Calculations on ordered PbTe0.125S0.125Se0.75 in P2/m with r2SCAN meta-GGA yield an E_mix (ref. Pb4SSe3 and Pb4TeSe3, both R-3m) of 7.947 meV atom⁻¹.